With r²SCAN, we obtain for amorphous Zr62La22Ti16 oxide (remark: a learned potential made the glass) a static dielectric constant of 25.5.
Calculations on amorphous Ge6Se94 with r²SCAN (remark: a learned potential made the glass) yield a static dielectric constant of 7.76.
With r²SCAN, we obtain for amorphous Se59As36S5 (remark: a learned potential made the glass) a static dielectric constant of 11.8.
With r²SCAN, we obtain for amorphous In2O3-ZnO (42.5 mol% ZnO, balance In2O3) (remark: a learned potential made the glass) a static dielectric constant of 14.8.
Calculations on amorphous HfO2-In2O3-SnO2-ZnO (molar ratio 35.3:17.6:23.5:23.5) with r²SCAN (remark: a learned potential made the glass) yield a static dielectric constant of 17.1.
With r²SCAN, we obtain for amorphous Al55Sc35Si10 oxide (remark: a learned potential made the glass) a static dielectric constant of 10.7.
With r²SCAN, we obtain for amorphous Hf0.75Al0.25O1.14N0.49 (remark: a learned potential made the glass) a static dielectric constant of 19.1.
Calculations on amorphous Si0.78Ca0.22O1.19N0.4 with r²SCAN (remark: a learned potential made the glass) yield a static dielectric constant of 7.58.
Calculations on amorphous Al0.53Si0.39B0.08O0.96N0.49 with r²SCAN (remark: a learned potential made the glass) yield a static dielectric constant of 7.75.
Calculations on amorphous HfO2-La2O3 (molar ratio 78:22) with r²SCAN (remark: a learned potential made the glass) yield a static dielectric constant of 22.6.
Calculations on amorphous B2O3-MgO-SiO2 (molar ratio 52.7:32.1:15.3) with r²SCAN (remark: a learned potential made the glass) yield a static dielectric constant of 5.05.
With r²SCAN, we obtain for amorphous Se42Ge27Sb22Te9 (remark: a learned potential made the glass) a static dielectric constant of 25.2.
Calculations on amorphous In2O3-HfO2-Al2O3 (molar ratio 45.6:40:14.4) with r²SCAN (remark: a learned potential made the glass) yield a static dielectric constant of 14.7.
Calculations on amorphous Ti68Nb26Si6 oxide with r²SCAN (remark: a learned potential made the glass) yield a static dielectric constant of 25.4.
Calculations on amorphous In49Ga32Mg12Zn7 oxide with r²SCAN (remark: a learned potential made the glass) yield a static dielectric constant of 15.1.
Calculations on amorphous Hf0.68Y0.32O0.81N0.69 with r²SCAN (remark: a learned potential made the glass) yield a static dielectric constant of 22.8.